First-principles data

| compound | symmetry | system | functional | remark | ΔE_sub [eV] |
|---|---|---|---|---|---|
| YSc4InN6 | Pm | Pb substituting for Sc (site 2 of 4), 1 in 16 | r2SCAN+rVV10 | - | 7.12 |
| ZrIrP | P31m, No. 157 | Fe(Ir), sublattice concentration 1/9 | PBEsol | - | 0.04 |
| ordered Hf0.75Zr0.25S1.75Se0.25 | P3m1, No. 156 | Te(S) (site 1 of 7), sublattice concentration 1/28 | rVV10 | - | 1.47 |
| Cu2C3S3 | P-1, No. 2 | Zn(Cu) (site 3 of 3), sublattice concentration 1/8 | SevenNet-0 (machine-learned potential) | doubtful: it relaxed to a cell whose proportions differ from the given one's by over 8% | -0.49 |
| ordered Sn0.5Ge0.1875Si0.3125 | Pm, No. 6 | Pb(Sn) (site 7 of 8), sublattice concentration 1/16 | r2SCAN | - | 0.45 |
| TaVO5 | Pnma, No. 62 | Re(Ta), sublattice concentration 1/4 | r2SCAN+rVV10 | - | 5.56 |
| ordered Ge0.125Si0.875 | P-4m2, No. 115 | Bi(Ge), sublattice concentration 1/4 | PET-MAD-S 1.6 (machine-learned potential) | - | 1.53 |
| Zr2IrP | P-1, No. 2 | Nb(Zr) (next to 3 Ir and 4 P), sublattice concentration 1/16 | optB88-vdW | doubtful: it includes the strain energy of another functional's geometry | 1.05 |
| stannite Cu2HgSnSe4 | I-42m, No. 121 | Mg(Cu), sublattice concentration 1/8 | r2SCAN+rVV10+SOC | - | -1.49 |
| WMnRu2 | Fm-3m, No. 225 | Hf(W), sublattice concentration 1/8 | r2SCAN | doubtful: it includes the strain energy of another functional's geometry | -1.51 |
| LaAuS2 | Pnnm, No. 58 | Te(S), sublattice concentration 1/16 | PBEsol | - | 1.18 |
| Mg5Rh6P | C2/m, No. 12 | Ni(Rh) (13-fold site), sublattice concentration 1/12 | PBEsol | - | 0.46 |
| A15 V3Sb | - | Sn(Sb), sublattice concentration 1/8 | r2SCAN | - | 0.61 |
| LaGa6Al | P4/mmm, No. 123 | Tl(Al), sublattice concentration 1/4 | optPBE-vdW | doubtful: it includes the strain energy of another functional's geometry | 1.16 |
| AgTl2AsSe4 | P1 | Hg substituting for Ag, 1 in 4 | PBEsol | - | 0.54 |
| PtPS | P213 | Br substituting for S, 1 in 16 | PET-OMAD-S (machine-learned potential) | - | 1.54 |
| ordered Hg0.25Zn0.75Se | P3m1, No. 156 | Li(Hg), sublattice concentration 1/4 | MACE-MPA-0 (machine-learned potential) | - | -1.66 |
| orthorhombic lanthanum gallate | - | Cd(Ga), sublattice concentration 1/8 | HSE06 | - | 5.13 |
| orthorhombic barium indate | - | Tl(In) (4-fold site), sublattice concentration 1/8 | MS-PBEl | doubtful: it includes the strain energy of another functional's geometry | 2.01 |
| TaMo7 | R-3m, No. 166 | W(Mo) (site 2 of 4), sublattice concentration 1/28 | r2SCAN | - | 0.02 |
| ordered TaAs1.5P0.5 | C2/m, No. 12 | Pb(As) (8-fold site), sublattice concentration 1/18 | HSE06 | - | 2.59 |
| chalcopyrite copper gallium sulfide | I-42d, No. 122 | Se(S), sublattice concentration 1/16 | rMS-RPBEl | doubtful: it includes the strain energy of another functional's geometry | 0.22 |
| CuH3NCl | I213, No. 199 | Br(Cl), sublattice concentration 1/8 | r2SCAN+D3(BJ)-ATM | - | 0.36 |
| CuPbF6 | P-1, No. 2 | Ga(Cu), sublattice concentration 1/4 | HSE06 | - | -2.89 |